Formula  Symmetry  Case  Theory  Vacuum work function [eV]
InCuAuHf  F-43m, cubic  (110) face, 4.6 Å slab  PBEsol  4.30
Au2GeBi2  P-1, triclinic  (010) face, 12.0 Å slab  LDA  4.18
AgLaMgCa  P4mm, tetragonal  (110) face, 8.0 Å slab  r2SCAN+SOC  3.04
TaRb2Cl6  Fm-3m, cubic  (111) face, 17.2 Å slab  PBEsol  3.40
TaAsTe  Immm, orthorhombic  (001) face, 19.3 Å slab  PBEsol  4.72
IrCu3  R-3m  (11-20) surface, 5.2 Å film  r²SCAN  4.67
ZnRh3Nb2  P4/mmm, tetragonal  (110) face, 8.1 Å slab  v2-sregTM  4.59
RhIr2Fe  -  film, in (100) orientation,, thickness ≈ 8 Å, indexed as {110} in the underlying tetragonal cell, Ru substituted for the outermost Fe  PBEsol  5.35